{"compound": "amorphous In-Ga-Zn oxide (In:Ga:Zn = 3:1:2)", "system": "O atom (bonded to 2 In, 1 Ga and 1 Zn; 3.04 Å from the defect) at an O vacancy holding two H (charge +2; as one H on metal and a hydroxyl; the missing O was bonded to 2 In and 1 Ga; nearest metals In at 2.1 Å, In at 2.4 Å, Ga at 2.4 Å, Ga at 3.2 Å and Zn at 3.5 Å)", "method": "r²SCAN", "remark": "not checked against measurements; a learned potential made the glass; without the cell's charged background, about 0.2 eV higher per unit of positive charge; with the core hole its sign may differ", "O 1s XPS binding energy shift (initial-state approximation) referenced to the mean of all O sites in the defect-free film [eV]": 0.61, "initial-state contribution to the O 1s binding energy shift, referenced to the same atom with no defect present [eV]": 0.11}
{"compound": "amorphous InGaZnO4 quenched at 270 K/ps", "system": "O atom (bonded to 1 In, 1 Ga and 1 Zn; 2.85 Å from the defect) at interstitial H (charge -1; as H on metal; nearest metals Zn at 1.6 Å, Zn at 2.0 Å, In at 2.7 Å, Ga at 2.8 Å and Zn at 3.1 Å)", "method": "r²SCAN", "remark": "not checked against measurements; a learned potential made the glass; usually not the lowest form at this charge; includes a lasting rearrangement of the glass; without the cell's charged background, about 0.2 eV higher per unit of positive charge; with the core hole its sign may differ", "O 1s XPS binding energy shift (initial-state approximation) referenced to the mean of all O sites in the defect-free film [eV]": -0.38, "initial-state contribution to the O 1s binding energy shift, referenced to the same atom with no defect present [eV]": -0.07}
{"compound": "amorphous phase of In-Ga-Zn-O with 2:1:1 cation stoichiometry", "system": "O atom (bonded to 3 In; 3.56 Å from the defect) at an O vacancy holding one H (charge -1; as H on metal; the missing O was bonded to 2 In and 2 Zn; nearest metals Zn at 1.5 Å, In at 2.1 Å, In at 2.2 Å, Zn at 2.4 Å and In at 3.4 Å)", "method": "r²SCAN", "remark": "not checked against measurements; a learned potential made the glass; it may ionize in a larger cell; metals trap two of the electrons, and in HSE06 such forms are almost never as stable as charge +1; without the cell's charged background, about 0.2 eV higher per unit of positive charge; with the core hole its sign may differ", "O 1s XPS binding energy shift (initial-state approximation) referenced to the mean of all O sites in the defect-free film [eV]": -0.29, "initial-state contribution to the O 1s binding energy shift, referenced to the same atom with no defect present [eV]": 0.14}
{"compound": "amorphous In-Ga-Zn oxide (In:Ga:Zn = 1:3:2)", "system": "O atom (bonded to 2 Ga and 1 Zn; 3.10 Å from the defect) at an O vacancy (charge +2; the missing O was bonded to 3 Ga; nearest metals Ga at 1.9 Å, Ga at 1.9 Å, Ga at 2.4 Å, Zn at 2.7 Å and Zn at 3.1 Å)", "method": "r²SCAN", "remark": "not checked against measurements; a learned potential made the glass; without the cell's charged background, about 0.2 eV higher per unit of positive charge; with the core hole its sign may differ", "O 1s XPS binding energy shift (initial-state approximation) referenced to the mean of all O sites in the defect-free film [eV]": -0.39, "initial-state contribution to the O 1s binding energy shift, referenced to the same atom with no defect present [eV]": 0.19}
{"compound": "amorphous In-Ga-Zn oxide (In:Ga:Zn = 1:3:6)", "system": "O atom (bonded to 2 In and 1 Zn; 3.05 Å from the defect) at an O vacancy (charge +2; the missing O was bonded to 2 In, 1 Ga and 1 Zn; nearest metals In at 2.0 Å, Zn at 2.2 Å, Ga at 2.3 Å, In at 2.7 Å and Zn at 3.3 Å)", "method": "r²SCAN", "remark": "not checked against measurements; a learned potential made the glass; includes a lasting rearrangement of the glass; without the cell's charged background, about 0.2 eV higher per unit of positive charge; with the core hole its sign may differ", "O 1s XPS binding energy shift (initial-state approximation) referenced to the mean of all O sites in the defect-free film [eV]": -0.41, "initial-state contribution to the O 1s binding energy shift, referenced to the same atom with no defect present [eV]": -0.07}
{"compound": "non-crystalline In-Zn oxide of metal composition In:Zn = 1:2", "system": "O atom (bonded to 2 In and 1 Zn; to 3 In and 1 Zn without the defect; 3.95 Å from the defect) at interstitial H (charge -1; as a hydroxyl; nearest metals Zn at 2.5 Å, Zn at 2.5 Å, Zn at 2.7 Å, In at 2.9 Å and Zn at 3.1 Å)", "method": "r²SCAN", "remark": "not checked against measurements; a learned potential made the glass; it may ionize in a larger cell; metals trap two of the electrons, and in HSE06 such forms are almost never as stable as charge +1; includes a lasting rearrangement of the glass; without the cell's charged background, about 0.2 eV higher per unit of positive charge; with the core hole its sign may differ", "O 1s XPS binding energy shift (initial-state approximation) referenced to the mean of all O sites in the defect-free film [eV]": -0.43, "initial-state contribution to the O 1s binding energy shift, referenced to the same atom with no defect present [eV]": -0.54}
{"compound": "amorphous phase of In-Ga-Zn-O with 4:2:3 cation stoichiometry", "system": "O atom (bonded to 1 Ga and 3 Zn; 3.77 Å from the defect) at interstitial H (charge -1; as a hydroxyl; nearest metals In at 2.6 Å, In at 2.7 Å, In at 2.8 Å, In at 2.8 Å and Zn at 3.1 Å)", "method": "r²SCAN", "remark": "not checked against measurements; a learned potential made the glass; it may ionize in a larger cell; metals trap two of the electrons, and in HSE06 such forms are almost never as stable as charge +1; includes a lasting rearrangement of the glass; without the cell's charged background, about 0.2 eV higher per unit of positive charge; with the core hole its sign may differ", "O 1s XPS binding energy shift (initial-state approximation) referenced to the mean of all O sites in the defect-free film [eV]": -0.33, "initial-state contribution to the O 1s binding energy shift, referenced to the same atom with no defect present [eV]": -0.07}
{"compound": "amorphous In-Ga-Zn oxide (In:Ga:Zn = 1:1:4)", "system": "O atom (bonded to 4 Zn; 2.66 Å from the defect) at an O vacancy holding two H (charge 0; as two H on metals; the missing O was bonded to 2 Ga and 1 Zn; nearest metals Zn at 1.9 Å, Ga at 1.9 Å, Ga at 2.1 Å, Ga at 3.0 Å and Ga at 3.1 Å)", "method": "r²SCAN", "remark": "not checked against measurements; a learned potential made the glass; includes a lasting rearrangement of the glass; with the core hole its sign may differ", "O 1s XPS binding energy shift (initial-state approximation) referenced to the mean of all O sites in the defect-free film [eV]": -0.07, "initial-state contribution to the O 1s binding energy shift, referenced to the same atom with no defect present [eV]": -0.20}